Crystal & Symmetry & System & Theory & Remark & Result \\
\hline
Zn6MgO7 & Cm, No. 8 & neutral O-site vacancy (site 7 of 7), 28 atoms per supercell & evGW0@PBEsol & - & calculated maximum gap around the Fermi energy 2.853 eV; calculated HOMO-LUMO gap 2.853 eV \\
Sr8Ag & I4/mmm & (100) surface, 20.5 Å film & DFT-HSE06 & doubtful: it includes the strain energy of another functional's geometry & surface energy σ 0.30 J m⁻² \\